Calculated properties

compound & system & theory & ⁷⁵As nuclear quadrupole coupling constant [MHz] & net spin within the atom's Voronoi cell [electrons] \\
\hline
zinc-blende GaAs & substitutional manganese impurity at the gallium site (Mn$_\text{Ga}$), charge 0, spin 2, about C3v symmetry, nucleus: As with 3 Ga at 2.43 to 2.44 Å and 1 Mn at 2.52 Å, 2.52 Å from the atom with the most spin & DD-PBE0 on HSE06 geometries & -25.3 & -0.092 \\